First-principles data

Compound; System; Method; Remark; Average ICOHP of intact back bonds to Ge and Si before modification, for surface Si that bonds to 1 added Br [eV]; ⟨ICOHP⟩ after modification (intact back bonds to Ge and Si, surface Si with 1 added Br) [eV]
Si0.5Ge0.5(100)-2×1 with one H per dimer atom, post-replacement of 1.6 H/nm² with Br; A = 1.23 nm² per surface cell; r²SCAN+rVV10; "from a provisional projection; one random arrangement of the alloy"; -5.31; -5.29